Q: What does PBEsol give for an I_Te center (site 2 of 3) in Sc3SiTe2 (space group C2/m, #12) (substitution level 1/12)?
A: The density of states within about 0.4 eV of the Fermi energy is 0.418 states/eV per atom.

Task: estimate the HSE06 result for a Ba_Ca⁰ center in BaCa2Br6 (space group P-31m, #162) (27-atom supercell).
Answer: calculated widest gap in the density of states around EF 5.936 eV and calculated occupied-unoccupied gap 5.936 eV

Q: What does HSE06 give for Sn2GeSi2 (space group P1, #1)?
A: The calculated widest gap in the density of states around EF is 0.785 eV and the calculated occupied-unoccupied gap is 0.785 eV.

Task: estimate the r2SCAN result for a neutral Ga-on-Pd antisite in Y2Pt3PdGa2 (space group P3m1) (32-atom cell, from the pure elements).
Answer: formation energy E_f 0.47 eV

Q: What does HSE06 give for a Li_Ni center in ScMnNi4 (space group F-43m, #216) (substitution level 1/16)?
A: The density of states within about 0.4 eV of the Fermi energy is 0.421 states/eV per atom, the spin polarization P close to the Fermi level is -32.92 %, the M_tot per cell is 22.34 μB and the largest single-site spin moment (m_max) is 4.324 μB.

Task: estimate the PET-OMat-S (machine-learned potential) result for CoNi2 (space group I4_1/amd, #141).
Answer: G_Hill 95.90 GPa, E_Hill 245.9 GPa, c11 265.4 GPa, c12 141.6 GPa, c13 153.2 GPa and c33 267.1 GPa

Task: estimate the vdW-DF2 result for a (010)-oriented surface of GaAlS3 (space group Pnma, #62) (film 3.6 angstroms in thickness).
Answer: electron affinity 4.33 eV

Task: estimate the PBEsol result for the (10-10) surface of PdNiIn3 (space group P-3m1) (7.7 Å film).
Answer: surface formation energy 1.31 J/m^2

Q: What does optPBE-vdW give for a Sb_Te center in K2HgTe2 (space group Ibam, #72) (substitution level 1/12)?
A: The M_tot per cell is 1.001 μB and the largest single-site spin moment (m_max) is 0.272 μB.

Task: estimate the HSE06 result for a neutral Pt vacancy in PtAgF6 (space group P-31c) (48-atom cell).
Answer: density of states within about 0.4 eV of the Fermi energy 0.327 states/eV per atom

Q: What does r2SCAN give for Hf2ZrC3 (space group P-1, #2)?
A: The density of states within about 0.4 eV of the Fermi energy is 0.129 states/eV per atom.

Task: estimate the GAM result for an Ag_Au center (site 1 of 3) in Ba2Au4Sn3Sb (space group C222, #21) (substitution level 1/12).
Answer: density of states within about 0.4 eV of the Fermi energy 0.468 states/eV per atom